DFT results

1. Cd2HgSeTe2 (Cmc21), (010) surface, 7.8 Å film: HSE06 average distance from each atom to its closest neighbor 2.668 angstrom, slab thickness between the outermost nuclei 5.861 angstrom, shortest nearest-neighbor distance 2.538 angstrom
2. Pb2CdS3 (Immm), (001) surface, 12.1 Å film: SevenNet-l3i5 (machine-learned potential) surface energy γ 0.27 J m-2
3. trigonal BaRuV2O8(10-10) surface (P-3m1), thickness t = 9.5 Å: PBEsol workfunction 4.36 eV
4. Be2Ru (P63/mmc), neutral Ru-on-Be antisite (site 1 of 2), 36-atom cell: HISS DOS within ~0.4 eV of EF 0.450 states/eV per atom